First-principles data

MgCd3S2Se2 in Amm2, neutral S vacancy (next to 4 Cd), 32-atom cell, from the pure elements | DFT-PBEsol | energy of formation: 2.6 eV
(110) tetragonal AgBSe2 surface in I-42d, tetragonal, slab thickness = 8.0 Å | vdW-DF-C09 | ionisation energy: 5.5 eV
monoclinic Fe3Pt4Ni2 intermetallic in C2/m, monoclinic | DFT-PBEsol | average DOS within approximately ±0.2 eV of the Fermi level: 0.871 states/eV per atom | DOS spin polarization near EF: -37.05 % | G_Hill: 97.52 GPa | Hill-averaged Young's modulus: 257.0 GPa | largest local spin magnetic moment μ_spin: 3.032 Bohr magnetons | Poisson's ratio from the Hill-averaged bulk and shear moduli: 0.318
tetragonal InSn3Te4 (indium tin telluride) in P4/mmm, tetragonal, V_Te× (next to 6 Sn), supercell size: 32 atoms | rev-vdW-DF2 | average DOS within approximately ±0.4 eV of the Fermi level: 0.295 states/eV per atom
Rb2Cd2OSe2 in C2/m, neutral Cd vacancy, 28-atom cell | vdW-DF-cx (remark: doubtful: the moment doesn't fit the electron count, so bands are partly filled on this k-mesh) | net spin magnetization integrated over the cell: 1.306 Bohr magnetons | largest local spin magnetic moment μ_spin: 0.526 Bohr magnetons
YbCr2Si2 in I4/mmm, Ca substituting for Yb, 1 in 5 | DFT-PBEsol | a: 3.731 Å | lattice parameter c: 10.83 Å | average bond length at the dopant site (8 nearest neighbors): 2.927 Å | change in cell volume per atom: 0.874 %
(010) monoclinic In5NP2As2 surface in Cm, monoclinic, slab thickness = 6.1 Å | HISS | conduction band minimum below the vacuum level: 4.0 eV
(100) orthorhombic iridium tetrafluoride surface in Fdd2, orthorhombic, slab thickness = 11.7 Å | DFT-HSE06 | theoretical E_gap: 0.7 eV
monoclinic Ag4Zn intermetallic in C2/m, monoclinic | DFT-HSE06 | theoretical E_gap: 0.0 eV
orthorhombic Ba3Pd2Ga2 intermetallic in Immm, orthorhombic, (100) facet, slab thickness = 6.5 Å | r2SCAN+SOC (remark: doubtful: it includes the strain energy of another functional's geometry) | surface energy per unit area: 0.6 J/m²
hexagonal ScAgGe (scandium silver germanide) in P-6m2, hexagonal | optPBE-vdW | theoretical E_gap: 0.0 eV
A15 Nb3Si in Pm-3n, cubic, Ru_Nb, 1 out of 24 | DFT-r2SCAN | average DOS within approximately ±0.4 eV of the Fermi level: 0.908 states/eV per atom
NbNiAl2 in I-4m2 | AM05 | average DOS within approximately ±0.4 eV of the Fermi level: 0.824 states/eV per atom
cubic ZrBi intermetallic in P213, cubic | DFT (LDA) | average DOS within approximately ±0.4 eV of the Fermi level: 0.497 states/eV per atom
orthorhombic V2FeGa intermetallic in Ama2, orthorhombic, (110) facet, slab thickness = 5.6 Å | PET-OMat-S (machine-learned potential) | surface energy per unit area: 2.1 J/m²
rhombohedral SnBiSe3 (tin bismuth selenide) in R-3, rhombohedral | HSE06+D3(BJ) | median photon energy of the optical transitions: 3.744 eV